DFT results

amorphous indium-zinc oxide (1:3 In:Zn), O atom (bonded to 1 In and 3 Zn; 2.71 Å from the defect) at an O vacancy holding one H (charge -1; as H on metal; the missing O was bonded to 1 In and 3 Zn; nearest metals Zn at 1.5 Å, Zn at 1.8 Å, In at 2.0 Å, Zn at 2.5 Å and Zn at 3.1 Å); DFT (r2SCAN) (remark: such values missed their lab check; a learned potential made the glass; it may ionize in a larger cell; metals trap two of the electrons, and in HSE06 such forms are almost never as stable as charge +1); NQCC C_Q for ¹⁷O: 1.44 MHz; electric field gradient asymmetry parameter: 0.19
amorphous In-Ga-Zn-O (In:Ga:Zn = 1:1:2), O atom (bonded to 1 In, 1 Ga and 1 Zn; 3.19 Å from the defect) at an O vacancy holding one H (charge -1; as H on metal; the missing O was bonded to 1 In and 2 Zn; nearest metals Zn at 1.6 Å, Zn at 1.9 Å, In at 2.0 Å, Zn at 3.0 Å and Zn at 3.1 Å); DFT (r2SCAN) (remark: such values missed their lab check; a learned potential made the glass; it may ionize in a larger cell; metals trap two of the electrons, and in HSE06 such forms are almost never as stable as charge +1); NQCC C_Q for ¹⁷O: 4.34 MHz; electric field gradient asymmetry parameter: 0.87
a-InGaZnO4 at a low density of 5.24 g/cm³, O atom (bonded to 2 In and 1 Zn; 3.89 Å from the defect) at an O vacancy holding two H (charge +2; as one H on metal and a hydroxyl; the missing O was bonded to 2 Ga and 1 Zn; nearest metals Ga at 1.8 Å, Zn at 2.0 Å, Ga at 2.7 Å, Zn at 3.1 Å and Zn at 3.6 Å); HSE06 on r2SCAN geometries (remark: such values missed their lab check; a learned potential made the glass); NQCC C_Q for ¹⁷O: 3.95 MHz
amorphous In-Ga-Zn oxide (In:Ga:Zn = 4:2:3), O atom (bonded to 2 In, 1 Ga and 1 Zn at 1.83 to 2.33 Å), defect-free, quenched sample 3; DFT (r2SCAN) (remark: such values missed their lab check; a learned potential made the glass); NQCC C_Q for ¹⁷O: -3.78 MHz; electric field gradient asymmetry parameter: 0.22
amorphous In-Ga-Zn-O (In:Ga:Zn = 2:1:1), O atom (bonded to 2 In and 2 Ga; 3.06 Å from the defect) at interstitial H (charge +1; as a hydroxyl; nearest metals In at 2.5 Å, Ga at 2.7 Å, In at 2.7 Å, In at 2.8 Å and In at 3.1 Å); HSE06 on r2SCAN geometries (remark: such values missed their lab check; a learned potential made the glass); NQCC C_Q for ¹⁷O: 2.40 MHz
amorphous In-Ga-Zn-O (In:Ga:Zn = 1:1:4), O atom (bonded to 4 Zn; 3.74 Å from the defect) at an O vacancy (charge +2; the missing O was bonded to 2 Ga and 1 Zn; nearest metals Zn at 2.6 Å, Ga at 3.0 Å, Zn at 3.1 Å, Ga at 3.1 Å and In at 3.1 Å); DFT (r2SCAN) (remark: such values missed their lab check; a learned potential made the glass; includes a lasting rearrangement of the glass); NQCC C_Q for ¹⁷O: 1.56 MHz; electric field gradient asymmetry parameter: 0.83
amorphous indium-gallium oxide (3:1 In:Ga), O atom (bonded to 3 In and 1 Ga at 1.93 to 2.30 Å), defect-free, quenched sample 1; r2SCAN with semicore states (remark: such values missed their lab check; a learned potential made the glass); NQCC C_Q for ¹⁷O: 2.58 MHz
amorphous In-Ga-Zn-O (In:Ga:Zn = 1:2:1), O atom (bonded to 1 Ga and 2 Zn; 2.91 Å from the defect) at an O vacancy holding one H (charge -1; as H on metal; the missing O was bonded to 3 Ga; nearest metals In at 1.6 Å, Zn at 1.7 Å, In at 2.6 Å, Ga at 2.7 Å and Zn at 3.9 Å); LAK on r2SCAN geometries (remark: such values missed their lab check; a learned potential made the glass; metals trap two of the electrons, and in HSE06 such forms are almost never as stable as charge +1); NQCC C_Q for ¹⁷O: 3.56 MHz
amorphous In-Ga-Zn-O (In:Ga:Zn = 2:3:1), O atom (bonded to 3 Ga and 1 Zn at 1.85 to 2.22 Å), defect-free, quenched sample 1; r2SCAN with semicore states (remark: such values missed their lab check; a learned potential made the glass); NQCC C_Q for ¹⁷O: 3.34 MHz
amorphous In-Ga-Zn-O (In:Ga:Zn = 3:1:1), O atom (bonded to 4 In; 3.68 Å from the defect) at an O vacancy (charge +2; the missing O was bonded to 2 In and 2 Zn; nearest metals Zn at 2.2 Å, In at 2.4 Å, In at 2.5 Å, Zn at 2.7 Å and Ga at 3.4 Å); LAK on r2SCAN geometries (remark: such values missed their lab check; a learned potential made the glass); NQCC C_Q for ¹⁷O: -1.67 MHz
amorphous gallium-zinc oxide (1:5 Ga:Zn), O atom (bonded to 4 Zn; 3.54 Å from the defect) at an O vacancy holding two H (charge +2; as one H on metal and a hydroxyl; the missing O was bonded to 2 Ga and 1 Zn; nearest metals Ga at 1.4 Å, Zn at 1.9 Å, Ga at 2.3 Å, Zn at 3.6 Å and Zn at 3.6 Å); DFT (r2SCAN) (remark: such values missed their lab check; a learned potential made the glass; includes a lasting rearrangement of the glass; the sign means little, as η is near 1); NQCC C_Q for ¹⁷O: 2.31 MHz; electric field gradient asymmetry parameter: 0.97
amorphous indium-gallium oxide (1:1 In:Ga), O atom (bonded to 3 In at 2.03 to 2.11 Å), defect-free, quenched sample 4; DFT (r2SCAN) (remark: such values missed their lab check; a learned potential made the glass); NQCC C_Q for ¹⁷O: 5.52 MHz; electric field gradient asymmetry parameter: 0.67
amorphous In-Ga-Zn-O (In:Ga:Zn = 4:1:1), O atom (bonded to 3 In and 1 Zn at 1.92 to 2.30 Å), defect-free, quenched sample 2; DFT (r2SCAN) (remark: such values missed their lab check; a learned potential made the glass); NQCC C_Q for ¹⁷O: -0.91 MHz; electric field gradient asymmetry parameter: 0.83
amorphous In-Ga-Zn oxide (In:Ga:Zn = 10:1:1), O atom (bonded to 4 In at 2.10 to 2.45 Å), defect-free, quenched sample 4; DFT (r2SCAN) (remark: such values missed their lab check; a learned potential made the glass); NQCC C_Q for ¹⁷O: 2.51 MHz; electric field gradient asymmetry parameter: 0.47
amorphous In-Ga-Zn oxide (In:Ga:Zn = 3:1:2), O atom (bonded to 2 In, 1 Ga and 1 Zn; 3.03 Å from the defect) at an O vacancy holding two H (charge +2; as one H on metal and a hydroxyl; the missing O was bonded to 1 In, 1 Ga and 2 Zn; nearest metals Zn at 1.7 Å, Ga at 2.0 Å, Zn at 2.1 Å, In at 3.0 Å and Ga at 3.4 Å); HSE06 on r2SCAN geometries (remark: such values missed their lab check; a learned potential made the glass; includes a lasting rearrangement of the glass); NQCC C_Q for ¹⁷O: 3.84 MHz
amorphous In-Ga-Zn-O (In:Ga:Zn = 5:1:6), O atom (bonded to 1 In, 1 Ga and 1 Zn; to 2 In, 1 Ga and 1 Zn without the defect; 2.42 Å from the defect) at interstitial H (charge +1; as a hydroxyl; nearest metals In at 2.6 Å, In at 2.6 Å, In at 2.7 Å, In at 2.8 Å and Zn at 3.5 Å); LAK on r2SCAN geometries (remark: such values missed their lab check; a learned potential made the glass; includes a lasting rearrangement of the glass); NQCC C_Q for ¹⁷O: 4.83 MHz
amorphous In-Ga-Zn-O (In:Ga:Zn = 5:1:3), O atom (bonded to 3 In and 1 Ga; to 2 In and 1 Ga without the defect; 2.70 Å from the defect) at an O vacancy (charge +2; the missing O was bonded to 3 In and 1 Ga; nearest metals In at 2.3 Å, In at 2.3 Å, Ga at 2.5 Å, In at 2.6 Å and In at 3.4 Å); HSE06 on r2SCAN geometries (remark: such values missed their lab check; a learned potential made the glass); NQCC C_Q for ¹⁷O: 3.34 MHz
amorphous In-Ga-Zn-O (In:Ga:Zn = 1:4:1), O atom (bonded to 2 In and 2 Ga; 3.42 Å from the defect) at an O vacancy (charge +2; the missing O was bonded to 1 In and 2 Ga; nearest metals In at 2.2 Å, Ga at 2.7 Å, Ga at 2.8 Å, In at 3.3 Å and Ga at 3.5 Å); HSE06 on r2SCAN geometries (remark: such values missed their lab check; a learned potential made the glass); NQCC C_Q for ¹⁷O: 1.60 MHz
amorphous In-Ga-Zn-O (In:Ga:Zn = 1:3:2), O atom (bonded to 1 In and 2 Ga; 3.81 Å from the defect) at an O vacancy holding one H (charge +1; as H on metal; the missing O was bonded to 1 In, 1 Ga and 1 Zn; nearest metals Zn at 1.8 Å, In at 2.2 Å, Ga at 2.7 Å, Zn at 3.3 Å and Zn at 3.7 Å); LAK on r2SCAN geometries (remark: such values missed their lab check; a learned potential made the glass); NQCC C_Q for ¹⁷O: 5.60 MHz
amorphous gallium-zinc oxide (1:1 Ga:Zn), O atom (bonded to 1 Ga and 2 Zn; 3.12 Å from the defect) at an O vacancy (charge 0; the missing O was bonded to 2 Ga and 2 Zn; nearest metals Zn at 1.7 Å, Ga at 1.8 Å, Ga at 1.8 Å, Zn at 2.6 Å and Zn at 3.1 Å); HSE06 on r2SCAN geometries (remark: such values missed their lab check; a learned potential made the glass; the sign means little, as η is near 1); NQCC C_Q for ¹⁷O: 4.75 MHz
Ga2O3 (amorphous), O atom (bonded to 3 Ga; 3.08 Å from the defect) (the 2nd highest in coupling of 3 such) at an O vacancy (charge 0; the missing O was bonded to 3 Ga; nearest metals Ga at 1.3 Å, Ga at 1.8 Å, Ga at 1.9 Å, Ga at 3.2 Å and Ga at 3.4 Å); HSE06 on r2SCAN geometries (remark: such values missed their lab check; a learned potential made the glass; includes a lasting rearrangement of the glass); NQCC C_Q for ¹⁷O: 6.04 MHz
amorphous In-Ga-Zn oxide (In:Ga:Zn = 2:1:2), O atom (bonded to 3 Zn; 3.46 Å from the defect) at an O vacancy holding one H (charge +1; as H on metal; the missing O was bonded to 2 In and 2 Zn; nearest metals In at 2.1 Å, In at 2.3 Å, Zn at 2.5 Å, Zn at 3.1 Å and In at 3.7 Å); LAK on r2SCAN geometries (remark: such values missed their lab check; a learned potential made the glass); NQCC C_Q for ¹⁷O: 4.01 MHz
amorphous In-Ga-Zn-O (In:Ga:Zn = 2:2:1), O atom (bonded to 3 In and 1 Zn at 2.00 to 2.37 Å), defect-free, quenched sample 7; HSE06 on r2SCAN geometries (remark: such values missed their lab check; a learned potential made the glass); NQCC C_Q for ¹⁷O: -1.49 MHz